Simulation summary

As2 Cu3 K3 (R-3m), neutral potassium vacancy (14-fold site), 32-atom cell, from the pure elements
functional: LDA
remark: doubtful: it includes the strain energy of another functional's geometry
formation energy E$_f$: 1.93 eV

Nb2VGa3F18 (P-1)
functional: TM
remark: doubtful: it includes the strain energy of another functional's geometry
formation energy per atom: -2.65 eV/atom